r2SCAN meta-GGA gives Ca2SnN2 (Cmce) an abs. cross section per particle volume (small sphere in water, 400–700 nm) of 5.0 μm²/μm³ and an abs. cross section per particle volume (small sphere in water, 700–1350 nm) of 11 μm²/μm³.
r²SCAN+rVV10 predicts that rhombohedral AgHIBr (R3m) has a valence-band separation E$_{v1}$ − E$_{v2}$ of 0.00 eV.
HSE06 hybrid DFT gives triclinic RuC$_{4}$O$_{4}$F$_{6}$ (P$\bar{1}$) a calculated bandgap energy of 2.1 eV.
r²SCAN+rVV10 predicts that orthorhombic K$_{3}$NaS$_{2}$ (Ibam) has a mean atoms-in-molecules (AIM) basin volume for K of 23.6 Å3, a mean atoms-in-molecules (AIM) basin volume for Na of 9.9 Å3 and a mean atoms-in-molecules (AIM) basin volume for S of 46.1 Å3.
r²SCAN+rVV10 gives rhombohedral Fr$_{2}$ICl (R$\bar{3}$m) an average volume per atom of 51 Å3/atom.
r²SCAN+rVV10 predicts that monoclinic SnVTe$_{4}$ (C2/m) has an E$_{f}$ of -0.3 eV/atom.
r2SCAN meta-GGA predicts that monoclinic MgHfNb$_{2}$N$_{4}$ (P2/m) has an ω$_{p}$ of 5.40 eV, a v$_{F}$,rms of 5.89 ×10⁵ m/s, a product of electrical resistivity ρ and carrier mean free path λ of 11.1 ×10⁻¹⁶ Ω m², a smallest intraband plasma frequency of 3.57 eV, a highest plasma frequency ω$_{p}$ in any direction of 6.52 eV and an electrical resistivity times electron mean free path (ρ·λ) for transport along the best axis of 8.18 ×10⁻¹⁶ Ω m².
r2SCAN meta-GGA gives orthorhombic Co$_{7}$Ni$_{3}$ (Amm2) (remark: metallic, and in good metals electrons carry most of the heat) a B/G of 2.09, a longitudinal elastic wave velocity (v$_{l}$) of 6.23 km s⁻¹, a transverse elastic wave velocity v$_{t}$ of 3.37 km s⁻¹, a Debye velocity of 3.76 km s⁻¹, a Debye temperature T$_{D}$ of 508 K and a minimum lattice contribution to the thermal conductivity of 1.5 W/(m K).
r²SCAN+rVV10 predicts that C17H17N3O2 (Pc) has an average electron effective mass of 4.20 m0.
r2SCAN meta-GGA gives HfZrCo2Ir2Zn2 (P-4m2) a maximum integrated spin magnetization within an atomic sphere of 1.28 Bohr magnetons and an energy difference E$_{non}$-AM − E$_{AM}$ between the most stable non-altermagnetic and altermagnetic orders of -9.2 meV per magnetic atom.
r2SCAN meta-GGA gives tetragonal NiS (P4$_{2}$/mnm) a Bader partial charge averaged over Ni sites of 0.55 e and a Bader partial charge averaged over S sites of -0.55 e.
r2SCAN meta-GGA gives orthorhombic Sc$_{6}$Rh$_{5}$Ir (Cmmm) a reflectivity for light of wavelength 450 nm of 29 %, a reflectivity for light of wavelength 550 nm of 46 %, a reflectivity for light of wavelength 633 nm of 60 % and a reflectivity for light of wavelength 650 nm of 62 %.